formula  space group  case  functional  remark  result
cubic Ir  Fm3̄m  under a constant hydrostatic pressure of 8 GPa, in tension along [100], other stresses relaxed, stress and strain counted from the hydrostatic state  DFT (PBEsol)  past the first instability in r2SCAN  true tensile stress σ at ε = 27.5% 59.0 GPa; true tensile stress σ at ε = 30% 58.6 GPa; true tensile stress σ at ε = 32.5% 57.6 GPa
Ge  Fd-3m  ordered alloy with Pb on 1 of 16 Ge sites, neutral Ge15Pb cell of symmetry F-43m, in tension along [111], other stresses relaxed  r2SCAN meta-GGA  -  true tensile stress σ at ε = 15% 12.2 GPa; true tensile stress σ at ε = 16.5% 12.3 GPa; true tensile stress σ at ε = 17.5% 12.2 GPa; true tensile stress σ at ε = 18.8% 12.0 GPa; true tensile stress σ at ε = 20% 11.4 GPa